CuNbO₃F (space group P1̄) was studied in hybrid DFT (HSE06), where its calculated band gap equals 3.7 eV.